Calculated properties

Formula & Symmetry & System & Functional & Remark & Result \\
\hline
Si substituting for Mo at the (112)[1-10] symmetric tilt grain boundary in C11b MoSi2 & - & 2.44 solute atoms per nm² & PBEsol + Landauer transport & the same calculation in r2SCAN missed its lab check on pure metals' clean boundaries; may not be converged; sensitive to the cell, as the crystal has few channels & increase in resistance-area product over the clean boundary -2.6 fΩ m²; specific resistance 11.1 fΩ m²; mean electron reflectivity 61.6 %; area-normalised Landauer conductance, G/A 0.05543 ×10¹⁵ S/m² \\
barium monogermanide & No. 63 & r²SCAN geometry, c < a < b setting & HSE & - & average Fermi velocity 5.67 ×10⁵ m/s \\
gas-phase dissociation In(allyl)Me⁻ → InMe + allyl⁻ & - & - & ωB97M-V//ωB97X-D3(BJ) & not checked against measurements; a structure keeps a stray imaginary mode & D(0 K) 1.63 eV \\
amorphous Al2O3 with 7.2×10¹⁴ OH/cm² & - & reaction O-H* + WCl5 → O-WCl4* + HCl at a full inhibitor layer of (dimethylamino)trimethylsilane (bound by SiMe3(NMe2) + H* → SiC3H9* + C2H7N; 2.7 per nm²), less one molecule per cell,, in-plane cell area 1.11 nm² & optB88-vdW//r2SCAN+rVV10 & not checked against measurements; an unconfirmed saddle; one patch of a glass that a learned potential made; the slab has a lower form & apparent activation energy relative to the separated reactants -1.51 eV; Ea from the adsorbed state 0.18 eV; inhibitor-induced shift in transition-state energy (inhibited minus uninhibited surface, each at its best site) -0.10 eV \\
the gas-phase reaction Si(CH3)3(N(CH3)2) + SiF(OSiH3)3 → SiF(CH3)3 + Si(OSiH3)3(N(CH3)2) & - & second reactant: a molecular model of a fluoride; surface modeled: silica & PW6B95-D3(BJ)//ωB97X-D3(BJ) & not checked against measurements & reaction enthalpy ΔHr (298 K) -18.8 kJ mol⁻¹ \\
gas-phase reaction InH3(PH3) → InH3 + PH3 & - & - & ωB97M-V//PBE0-D3(BJ) & this method missed its lab check & BDE_298 37.9 kJ mol⁻¹; Gibbs free energy of reaction at 298 K and 1 bar 4 kJ mol⁻¹; Gibbs free energy of reaction at 500 K and 1 bar -20 kJ mol⁻¹; Gibbs free energy of reaction at 700 K and 1 bar -42 kJ mol⁻¹ \\
cubic yttrium(III) oxide & No. 206 & substitutional nitrogen on the oxygen site complexed with hydrogen in an interstitial position, lowest-energy configuration for each charge state & DD-r2SCAN & the pair may not be bound; not checked against measurements & charge-state -2 relaxation volume, Fermi level pinned to the valence band edge 8.4 Å3; relaxation volume in charge state -2 with the Fermi level at the conduction band minimum -1.0 Å3; lowest (most negative or least positive) strain derivative of the formation energy among defect orientations, (001) biaxial tension, charge state -2, Fermi level at the valence band maximum -83 meV/%; largest (most positive) strain derivative of the formation energy among defect orientations, (001) biaxial tension, charge state -2, Fermi level at the valence band maximum -80 meV/%; strain derivative of the defect formation energy for uniaxial stress along [110] (tensile strain positive), charge state -2, EF at the VBM, minimum over defect orientations -53 meV/%; maximum strain derivative of the defect formation energy over orientations, uniaxial tension along [110], charge state -2, Fermi level at the VBM -12 meV/% \\
Rh(CH3C(O)CC(CH3)O)(acac)2 adsorbed on Al/Rh-terminated RhAl(110) & - & acac: acetylacetonate & r2SCAN+rVV10//rev-vdW-DF2 & the same calculation in rev-vdW-DF2 missed its lab check; the surface itself rearranges; close to its periodic image, so may depend on the cell's size & E_form using solid Rh and CH4, H2O and H2 gases as references 15.39 eV \\
Ir(111) surface carrying 7.9 adsorbed iodine atoms per nm², with no termination before adsorption & - & 0.76 nm² slab cell & r2SCAN+rVV10 & - & mean net atomic charge (Bader) of added I with 1 Ir neighbors -0.18 e; average I–Ir bond length of added I bonded to 1 Ir 2.716 Å \\
GaN(0001) with Ga on-top site coverages θ(NH2) = 0.75 and θ(NH3) = 0.25 & - & band of the wag of NH2 bonded to Ga (mixed with the torsion of NH3 bonded to Ga; the 2nd highest in wavenumber of 3 such; 3 modes per cell), 1.0 nm² per periodic cell & r2SCAN+rVV10 & the slab has an unscreened polarization field & lowest harmonic normal-mode frequency within the band 634 1/cm; highest harmonic frequency in the band 655 1/cm; harmonic wavenumber for polarization perpendicular to the surface 655 1/cm; ν̃_harm for in-plane polarised light 635 1/cm \\
Al & Fm-3m & Te on Al's site at the intrinsic stacking fault on (111), relative to its site in the bulk & RPBE on rescaled r2SCAN geometries (VASP) & not checked against measurements & E_seg (hexagonal stacking, 1.2 Å from the fault midplane) -0.162 eV; relative energy of the site with local cubic stacking at a distance of 3.5 Å from the middle of the fault -0.031 eV \\
palladium diphosphide & No. 15 & - & RPBE//rev-vdW-DF2 & not checked against measurements; counts from a falsely ferromagnetic state of an element & formation free energy at 200 °C with harmonic phonons, referenced to solid Pd and black phosphorus -0.431 eV atom⁻¹; formation free energy at 300 °C with harmonic phonons, referenced to solid Pd and black phosphorus -0.426 eV atom⁻¹; formation free energy at 400 °C with harmonic phonons, referenced to solid Pd and black phosphorus -0.421 eV atom⁻¹ \\
a-InGaZnO (In:Ga:Zn = 1:2:1) & - & O atom (bonded to 1 In and 3 Zn; 2.67 Å from the defect) at interstitial H (charge -1; as H on metal; nearest metals Ga at 1.7 Å, In at 2.1 Å, In at 2.4 Å, Zn at 2.8 Å and In at 3.0 Å) & LAK on r2SCAN geometries & such values missed their lab check; a learned potential made the glass; usually not the lowest form at this charge; includes a lasting rearrangement of the glass & ¹⁷O quadrupole coupling C_Q (eQV_zz/h) 1.49 MHz \\
an isolated pair of neutral Be and Sr atoms & - & lowest electronic state found, relative to the separate atoms & scalar-relativistic Hartree-Fock & not checked against measurements & pair potential V(r) at r = 0.35 Å 966.3 eV; pair potential V(r) at r = 0.4 Å 696.3 eV; pair potential V(r) at r = 0.45 Å 510.1 eV; pair potential V(r) at r = 0.5 Å 381.6 eV; pair potential V(r) at r = 0.6 Å 227.9 eV; pair potential V(r) at r = 0.7 Å 146.3 eV \\
gaseous GaHMe2 & - & name: hydridodimethylgallium & ωB97M-V//ωB97X-D3(BJ) & not checked against measurements & ionization energy (adiabatic) 8.92 eV \\
decomposition of surface-bound N2H4 to surface-bound NH2NH and H on Mo(110) with 7.1 coadsorbed F atoms per nm² & - & slab cell with a surface area of 1.12 nm² & rev-vdW-DF2 & this method missed its lab check on clean surfaces' barriers; the layer rearranges into a higher form than its reference, and a lower one may exist; any barrier to entering the layer is left out & apparent activation energy relative to the gas-phase reactant -0.91 eV \\